Calculated properties

Task: estimate the r2SCAN with HSE06 band edges result for P at an interstitial site (P_{i}) in Al7BN8 (No. 8) (alloy with an ordered atomic arrangement) (remark: a lower state may be missing; the host's gap may be too narrow).
Answer: transition level above valence band (+1/0) 3.02 eV, transition level below conduction band (+1/0) 2.07 eV, transition level above valence band (0/-1) 3.32 eV, transition level below conduction band (0/-1) 1.76 eV, transition level above valence band (-1/-3) 4.20 eV and transition level below conduction band (-1/-3) 0.88 eV

Task: estimate the r2SCAN+rVV10 result for P substitutional at the Se site of freestanding single-layer 1T-SnSe2 (remark: one charge is never the lowest in HSE06 (negative U); such values missed their lab check).
Answer: transition level above valence band (0/-1) 0.58 eV, transition level below conduction band (0/-1) 0.52 eV and transition level relative to the vacuum level (0/-1) -5.75 eV

Q: What does HISS give for a Mg substitutional (MgSi) in diamond cubic elemental silicon (No. 227) (net spin moment: 3 μB for charge +1, 2 μB for charge 0) (remark: the spin is unsure; this method missed its lab check)?
A: The transition level above valence band (+1/0) is 0.35 eV and the transition level below conduction band (+1/0) is 1.07 eV.
As measured, Si (Fd-3m) has a defect level below the conduction band of 0.25 eV (for Mg, donor) and a defect level below the conduction band of 0.256 eV (single crystal, for Mg, donor).

Task: estimate the DD-RSH-CAM result for a substitutional Ru impurity at the In site (RuIn) in InAl7N8 (No. 8) (alloy with an ordered atomic arrangement) (remark: less sure for a partly filled d or f shell).
Answer: transition level above valence band (+3/+2) 0.39 eV, transition level below conduction band (+3/+2) 4.83 eV, transition level above valence band (+2/+1) 1.20 eV, transition level below conduction band (+2/+1) 4.03 eV, transition level above valence band (+1/0) 3.25 eV and transition level below conduction band (+1/0) 1.98 eV

Q: What does r²SCAN give for O on N's site next to O on N's site in BN (F-43m) (in its lowest form at each charge) (remark: the pair may not be bound; not checked against measurements)?
A: The transition level above valence band (+2/0) is 3.49 eV, the pressure coefficient of the transition level's height above the valence band (+2/0) is 8 meV/GPa and the pressure coefficient of the transition level's depth below the conduction band (+2/0) is -5 meV/GPa.

Task: estimate the r2SCAN with HSE06 band edges + a polaron self-interaction correction result for a substitutional Ta impurity at the Zr site (TaZr) in baddeleyite (zirconium(IV) oxide) (remark: spin-orbit coupling matters here, and is left out; less sure for a partly filled d or f shell; the host's gap may be too narrow; this method missed its lab check).
Answer: transition level above valence band (+1/0) 4.31 eV and transition level below conduction band (+1/0) 0.90 eV

Q: What does r2SCAN+rVV10 give for S adatom on a freestanding 1T-phase PtS2 monolayer (remark: such values missed their lab check)?
A: The transition level above valence band (+1/0) is -0.22 eV, the transition level below conduction band (+1/0) is 2.28 eV, the transition level relative to the vacuum level (+1/0) is -6.90 eV, the transition level above valence band (0/-1) is 2.38 eV, the transition level below conduction band (0/-1) is -0.32 eV and the transition level relative to the vacuum level (0/-1) is -4.29 eV.

Q: What does HSE give for a substitutional Al impurity at the Sn site (AlSn) in rutile tin(IV) oxide (lowest formation energy configuration for each q) (remark: not checked against measurements)?
A: The transition level above valence band (0/-1) is 0.75 eV, the pressure coefficient of the transition level's height above the valence band (0/-1) is -4 meV/GPa and the pressure coefficient of the transition level's depth below the conduction band (0/-1) is 59 meV/GPa.

Task: estimate the rev-vdW-DF2 result for Ti substitutional at the Zr site of freestanding single-layer 1T-ZrS2 (remark: such values missed their lab check).
Answer: transition level above valence band (+2/0) -0.42 eV, transition level below conduction band (+2/0) 1.56 eV, transition level relative to the vacuum level (+2/0) -7.02 eV, transition level above valence band (0/-1) 1.23 eV, transition level below conduction band (0/-1) -0.09 eV and transition level relative to the vacuum level (0/-1) -5.37 eV

Q: What does HSE give for As on Si's site next to interstitial O in α-quartz SiO2 (P3221) (in its lowest form at each charge) (remark: not checked against measurements)?
A: The transition level above valence band (0/-1) is 2.76 eV, the pressure coefficient of the transition level's height above the valence band (0/-1) is 105 meV/GPa and the pressure coefficient of the transition level's depth below the conduction band (0/-1) is 0 meV/GPa.

Q: What does r2SCAN with HSE06 band edges give for a substitutional Ru impurity at the Ga site (RuGa) in zinc-blende gallium monophosphide (No. 216) (remark: less sure for a partly filled d or f shell; a charge may not be stable)?
A: The transition level above valence band (-1/-2) is 2.12 eV and the transition level below conduction band (-1/-2) is 0.14 eV.

Task: estimate the DD-r2SCAN result for a vacancy of C in 3C-SiC (F-43m) (in its lowest form at each charge) (remark: not checked against measurements).
Answer: transition level above valence band (+1/0) 2.02 eV, pressure coefficient of the transition level's height above the valence band (+1/0) -5 meV/GPa and pressure coefficient of the transition level's depth below the conduction band (+1/0) 3 meV/GPa